DFT results

At the GGA-PBEsol level, Ga6As3PSb2 (P1) (-1.5% biaxial strain in the (001) plane) shows a longest distance from As to its first shell of neighbours of 2.482 Å and a strain normal to the (001) plane of 0.728 %.

According to GGA-PBEsol, SbSe3 (P4/mmm) (under +1.8% shear between [001] and [100]) (remark: doubtful) has a mean Fermi velocity of 10.57 10⁵ m/s.

According to MACE-MPA-0 (machine-learned potential), ordered MgSi0.5Ge0.5O3 (R3) has a shear modulus (Hill average) of 104.0 GPa, a Young's modulus (Hill average) of 261.4 GPa, an elastic constant C11 of 321.3 GPa, an elastic constant C12 of 129.3 GPa, an elastic constant C13 of 88.71 GPa and an elastic constant C33 of 359.7 GPa.

According to SevenNet-l3i5 (machine-learned potential), ZnCuO2 (P3m1) (remark: without LO-TO splitting) has a top optical phonon of 413 cm⁻¹.